Cd2Ge3O8 (space group C2/m), +2.4% uniaxial strain along [100] by DFT-HSE06 → theoretical smallest direct gap 3.556 eV
Li7TaO6 (space group R3), +2.25% shear strain between [0001] and [11-20] by SCAN → theoretical smallest direct gap 5.192 eV